We ran ωB97M-V//ωB97X-D3(BJ) on the gas-phase dissociative electron attachment e⁻ + Rh(EtCp)2 → Rh(EtCp) + EtCp⁻ (remark: not checked against measurements) and found that its thermochemical threshold energy at 0 K is 2.11 eV.
When the gas-phase dissociative ionization e⁻ + AlMe2(OH) → AlMe(OH) + CH3⁺ + 2 e⁻ is calculated with CCSD(T)//ωB97X-D3(BJ) (remark: not checked against measurements), the thermochemical threshold energy at 0 K is 13.34 eV.
We ran B2GP-PLYP-D3(BJ)//ωB97X-D3(BJ) on the gas-phase dissociative ionization e⁻ + GaMe2 → GaMe⁺ + CH3 + 2 e⁻ (remark: not checked against measurements) and found that its thermochemical threshold energy at 0 K is 9.14 eV.
When the gas-phase dissociative ionization e⁻ + InCl2(AsH3) → InCl(AsH3) + Cl⁺ + 2 e⁻ is calculated with ωB97M-V//ωB97X-D3(BJ) (remark: not checked against measurements), the thermochemical threshold energy at 0 K is 15.06 eV.
When the gas-phase DI process e⁻ + SnF₂(NH₂) → 2e⁻ + SnF₂⁺ + NH₂ is calculated with r²SCAN-D4//ωB97X-D3(BJ) (remark: not checked against measurements), the thermochemical threshold energy at 0 K is 12.01 eV.
We ran PBE0-D3(BJ)//ωB97X-D3(BJ) on the electron-induced dipolar dissociation of gaseous SeO₂Br into Br⁻ and SeO₂⁺ (remark: not checked against measurements) and found that its thermochemical threshold energy at 0 K is 8.70 eV.
We ran B2GP-PLYP-D3(BJ)//ωB97X-D3(BJ) on the gas-phase dissociative ionization e⁻ + Sb(SiMe3)3 → Sb(SiMe3)2 + SiMe3⁺ + 2 e⁻ (remark: not checked against measurements) and found that its thermochemical threshold energy at 0 K is 8.96 eV.
When the H-loss channel forming CI₃⁻ in DEA to gaseous CHI₃ is calculated with PBE0-D3(BJ)//ωB97X-D3(BJ) (remark: not checked against measurements), the thermochemical threshold energy at 0 K is 1.38 eV.
When the gas-phase ion-pair formation e⁻ + Ir(Me-amd)(CO)2 → Ir(CO)2⁻ + Me-amd⁺ (rearranged) + e⁻ (Me-amd: N,N'-dimethylacetamidinato) is calculated with B2GP-PLYP-D3(BJ)//ωB97X-D3(BJ) (remark: not checked against measurements), the thermochemical threshold energy at 0 K is 10.39 eV.
When the gas-phase dissociative electron attachment e⁻ + Se(NMe2)(OH) → Se(OH)⁻ + NMe2 is calculated with ωB97M-V//ωB97X-D3(BJ) (remark: not checked against measurements), the thermochemical threshold energy at 0 K is 0.50 eV.
When the capture of a free electron by vapor-phase ZrF₄(OH₂) with dissociation to ZrF₄⁻ + H₂O is calculated with PBE0-D3(BJ)//ωB97X-D3(BJ) (remark: not checked against measurements), the thermochemical threshold energy at 0 K is 0.09 eV.
We ran B2GP-PLYP-D3(BJ)//ωB97X-D3(BJ) on the gas-phase ion-pair formation e⁻ + GeF4(SMe2) → GeF4⁻ + Me2S⁺ + e⁻ (remark: not checked against measurements) and found that its thermochemical threshold energy at 0 K is 7.61 eV.
When the capture of a free electron by vapor-phase HfCl₃(NCO) with dissociation to HfCl₃⁻ + NCO is calculated with ωB97M-V//ωB97X-D3(BJ) (remark: not checked against measurements), the thermochemical threshold energy at 0 K is 4.09 eV.
When the gas-phase dissociative ionization e⁻ + IrCp(NCMe) → IrCp + MeCN⁺ + 2 e⁻ (NCMe: acetonitrile) is calculated with B2GP-PLYP-D3(BJ)//ωB97X-D3(BJ) (remark: not checked against measurements), the thermochemical threshold energy at 0 K is 13.97 eV.
We ran B2GP-PLYP-D3(BJ)//ωB97X-D3(BJ) on the gas-phase dissociative ionization e⁻ + AlCl3(NMe3) → AlCl2(NMe3)⁺ + Cl + 2 e⁻ (remark: not checked against measurements) and found that its thermochemical threshold energy at 0 K is 11.12 eV.
When the gas-phase electron-impact dissociative ionization F₃NO + e⁻ → O⁺ + NF₃ + 2e⁻ is calculated with B2GP-PLYP-D3(BJ)//ωB97X-D3(BJ) (remark: not checked against measurements), the thermochemical threshold energy at 0 K is 16.54 eV.
When the gas-phase dissociative ionization e⁻ + SiHF3 → SiF3⁺ + H + 2 e⁻ is calculated with ωB97M-V//ωB97X-D3(BJ) (remark: not checked against measurements), the thermochemical threshold energy at 0 K is 13.29 eV.
We ran ωB97M-V//ωB97X-D3(BJ) on the gas-phase DI process e⁻ + Ir(CO)₃(NO) → 2e⁻ + Ir(CO)₂(NO)⁺ + CO (remark: not checked against measurements; far from the other functionals) and found that its thermochemical threshold energy at 0 K is 9.61 eV.
We ran B2GP-PLYP-D3(BJ)//ωB97X-D3(BJ) on the gas-phase dissociative ionization e⁻ + CuCl(NMe3) → Cu(NMe3)⁺ + Cl + 2 e⁻ (remark: not checked against measurements) and found that its thermochemical threshold energy at 0 K is 10.54 eV.
We ran r²SCAN-D4//ωB97X-D3(BJ) on the gas-phase ion-pair formation e⁻ + SiH2(thf) → SiH2⁻ + THF⁺ + e⁻ (thf: tetrahydrofuran) (remark: not checked against measurements) and found that its thermochemical threshold energy at 0 K is 8.57 eV.
We ran CCSD(T)//ωB97X-D3(BJ) on dissociative electron attachment to gas-phase ZrCl yielding Cl⁻ and Zr (remark: not checked against measurements; a ground state's spin is unsure; an atom's spin-orbit lowering may be too small) and found that its thermochemical threshold energy at 0 K is 0.96 eV.
When the gas-phase dissociative electron attachment e⁻ + CoCl(NH2) → CoCl⁻ + NH2 is calculated with B2GP-PLYP-D3(BJ)//ωB97X-D3(BJ) (remark: not checked against measurements; an electronic state is unsure), the thermochemical threshold energy at 0 K is 2.05 eV.
When the gas-phase dissociative electron attachment e⁻ + SbMe2(iPr) → SbMe(iPr) + CH3⁻ is calculated with PBE0-D3(BJ)//ωB97X-D3(BJ) (remark: not checked against measurements), the thermochemical threshold energy at 0 K is 2.56 eV.
We ran ωB97M-V//ωB97X-D3(BJ) on the I-loss channel forming BH⁻ in DEA to gaseous BHI (remark: not checked against measurements) and found that its thermochemical threshold energy at 0 K is 2.53 eV.